Calculated properties

compound & space group & system & measured & functional & remark & result \\
\hline
monoclinic MgZn2O3 & Cm, #8 & Al_Zn (site 2 of 4), 1 out of 12 & - & DFT-PBE & - & lattice constant a 10.84 Å; unit-cell parameter b 3.274 Å; unit-cell parameter c 9.199 Å; ⟨d⟩ from the doped site to its 4 NNs 1.813 Å; relative variation of the volume per atom -0.087 % \\
Sr2HfRuO6 & I4/m & (100) surface, 11.2 Å film & - & DFT-PBEsol & - & vacuum work function 4.28 eV \\
(10-10)-oriented GaN surface & - & 8.4 Å thin film & bulk GaN (P63mc): band gap = 3.4 eV (bulk) & HSE06@PBE & - & theoretical VBM–CBM gap 2.64 eV \\
SnSi5C6 & R3 & neutral Si vacancy (site 3 of 3), 24-atom cell, from the pure elements & - & revPBE & doubtful: it includes the strain energy of another functional's geometry & E_f 7.60 eV \\
hexagonal TaNb5N6 & P-6m2, #187 & - & - & PET-OMat-S (machine-learned potential) & - & VRH shear modulus G 212.9 GPa; E_Hill 523.0 GPa; elastic constant C11 586.4 GPa; elastic constant C12 184.0 GPa; elastic constant C13 151.4 GPa; elastic constant C33 754.2 GPa \\
(100)-oriented orthorhombic ordered Ga0.2Al0.8Sb surface & Imm2, #44 & 4.4 Å thin film & - & DFT-PBE & - & CBM depth below vacuum 3.49 eV \\
(11-20)-oriented rhombohedral Cu2SeBr surface & R3m, #160 & 5.8 Å thin film & - & rSCAN & - & vacuum work function 5.87 eV \\
tetragonal LiAlO2 & P41212, #92 & Mg_Li, 6.25% Mg substitution & - & DFT-PBEsol & - & lattice constant a 5.199 Å; unit-cell parameter c 6.285 Å; ⟨d⟩ from the doped site to its 4 NNs 1.999 Å; relative variation of the volume per atom 1.539 % \\